Computed values

compound	symmetry	case	method	remark	result
Pd$_4$PtNiGe$_3$	P1	neutral Ge vacancy (site 1 of 3), periodic cell with 27 atoms	N12	-	average DOS within approximately ±0.4 eV of the Fermi level 0.399 states/eV per atom
Ta2WMo5N8	P3m1	V substituting for Mo (site 4 of 5), 6.67% V	r2SCAN+SOC	-	average DOS within approximately ±0.4 eV of the Fermi level 0.343 states/eV per atom
Ba$_2$IrAgN	P4/mmm	C substitutional on N, 1 of 6 replaced	r2SCAN meta-GGA	-	average DOS within approximately ±0.4 eV of the Fermi level 0.379 states/eV per atom
ScRhCu2	P4/mmm	Mn substituting for Rh, 1 in 8	r2SCAN+rVV10	-	average DOS within approximately ±0.4 eV of the Fermi level 0.263 states/eV per atom; electron spin polarization in an energy window around E$_F$ -16.19 %; net magnetic moment of the simulation cell (spin only) 2.176 Bohr magnetons; maximum spin magnetic moment on a single atom 3.288 Bohr magnetons
HfPt$_3$Se$_6$Te$_2$	P3m1	neutral Pt-on-Te antisite defect (site 1 of 2), periodic cell with 36 atoms	r2SCAN meta-GGA	-	average DOS within approximately ±0.4 eV of the Fermi level 0.188 states/eV per atom
MgPt$_2$In	I4/mmm	neutral Pt-on-Mg antisite defect, periodic cell with 32 atoms	r2SCAN+SOC	-	average DOS within approximately ±0.4 eV of the Fermi level 0.263 states/eV per atom
In$_5$Bi$_2$Te	Fmm2	-	HSE06 hybrid DFT	-	average DOS within approximately ±0.4 eV of the Fermi level 0.389 states/eV per atom
B8 aluminum arsenide	-	-	r2SCAN meta-GGA	doubtful	average DOS within approximately ±0.4 eV of the Fermi level 0.181 states/eV per atom
Pd$_{13}$Ag$_3$	Amm2	Li substitutional on Pd (site 5 of 7), 1 of 26 replaced	DFT (PBEsol)	-	average DOS within approximately ±0.4 eV of the Fermi level 1.327 states/eV per atom
Ru5Rh2Al7	P2/m	Zn substituting for Al (site 3 of 4), 1 in 14	DFT (PBEsol)	-	average DOS within approximately ±0.4 eV of the Fermi level 0.650 states/eV per atom
IrCuAl6	P4/mmm	-	DFT (PBEsol)	-	average DOS within approximately ±0.4 eV of the Fermi level 0.404 states/eV per atom
ZrTa2MoS8	Pmm2	-	r2SCAN+D3(BJ)	doubtful: two programs disagree under rVV10	average DOS within approximately ±0.4 eV of the Fermi level 0.353 states/eV per atom
Ba$_7$In$_3$O$_2$	P2/m	La substitutional on Ba (site 3 of 4), 1 of 14 replaced	r2SCAN meta-GGA	-	average DOS within approximately ±0.4 eV of the Fermi level 0.487 states/eV per atom
Nb$_3$B$_2$	P4/mbm	-	optB88-vdW	-	average DOS within approximately ±0.4 eV of the Fermi level 0.322 states/eV per atom
TaW$_3$S$_5$Se$_3$	P3m1	neutral Cu interstitial defect, periodic cell with 36 atoms	vdW-DF-cx	-	average DOS within approximately ±0.4 eV of the Fermi level 0.186 states/eV per atom
Cr$_3$N$_2$	C2/m	O substitutional on N (site 2 of 3), 1 of 18 replaced	MS0	-	average DOS within approximately ±0.4 eV of the Fermi level 0.714 states/eV per atom